Calculated properties

The (001) surface of FrTe2V (C2/c) (film thickness 5.6 Å) was studied in DFT-HSE06, where its total magnetic moment per atom equals 0.50 μB/atom.

Within DFT-HSE06, a slab model of the (10-10) surface of Ca2InPd4Sn (~8 Å thick, outermost Ca replaced by Eu) is found to have a total magnetic moment per atom of 0.91 μB/atom.

Within HSEsol, HoKS2 (R-3m) (remark: not the ground state) is found to have a total magnetic moment per atom of 1.00 μB/atom.

The (100) surface of Co3Ni8 (C2/m) (film thickness 11.3 Å) was studied in HSEsol, where its total magnetic moment per atom equals 1.13 μB/atom.

Within DFT-HSE06, AlFe2Hf (Immm) (remark: doubtful: the cell isn't fully relaxed) is found to have a total magnetic moment per atom of 0.25 μB/atom.

LiSe2Tb (R-3m) was studied in PBEsol+SOC, where its total magnetic moment per atom equals 1.48 μB/atom.

Co4Pd3 (Immm) was studied in DFT-PBEsol, where its total magnetic moment per atom equals 1.14 μB/atom.

Within DFT-HSE06, CmO2 (Fm-3m) is found to have a total magnetic moment per atom of 2.00 μB/atom.

Within DFT-PBEsol, CeMgSn2 (I-42m) is found to have a total magnetic moment per atom of 0.20 μB/atom.

Within DFT-HSE06, the (11-20) surface of IrCo2Ni (P-6m2) (7.8 Å film) is found to have a total magnetic moment per atom of 1.42 μB/atom.

Co4Ga3Ru (P4/mmm) was studied in DFT-r2SCAN, where its total magnetic moment per atom equals 0.44 μB/atom.

Ru2Ir3Co2 (C2/m) was studied in vdW-DF-cx, where its total magnetic moment per atom equals 0.32 μB/atom.